First-principles data

| Formula | System | Theory | Remark | Result |
|---|---|---|---|---|
| substrate-free ZrO2 film 8 cation layers thick, cut parallel to the (-101) plane of the monoclinic P21/c crystal | 2 O removed per 35 Å² of each surface, with 2 F added in place of each | one-shot HSE06 on r2SCAN+rVV10 orbitals and geometries | not checked against measurements; the k-mesh can miss a band edge | χ (bulk CBM, two-surface average) 3.98 eV |
| substrate-free Hf0.5Zr0.5O2 film 6 cation layers thick, cut parallel to the (001) plane of the monoclinic P21/c crystal | clean slab, biaxial strain ε = -1.5%, Hf planes alternating with Zr planes | r2SCAN+rVV10 | not checked against measurements; the k-mesh can miss a band edge | electron affinity (EA) from the bulk conduction band minimum, higher-vacuum-level face 3.54 eV; electron affinity E_vac − EC (bulk EC, lower of the two faces' vacuum levels) 3.42 eV |
| free-standing HfO2 slab (parent phase: polar orthorhombic Pca21, orientation: (100), cation layers: 4) | polar axis [001], no adsorbates | r2SCAN+rVV10 | not checked against measurements; the k-mesh can miss a band edge | χ (bulk CBM, two-surface average) 2.95 eV |
| self-supporting (001)-cut sheet of tetragonal anatase (I41/amd) TiO2 made up of 5 layers of cations | clean slab | one-shot HSE06 on r2SCAN+rVV10 orbitals and geometries | not checked against measurements; one-shot gaps come out too wide in this compound; the k-mesh can miss a band edge | χ (bulk CBM, two-surface average) 3.86 eV |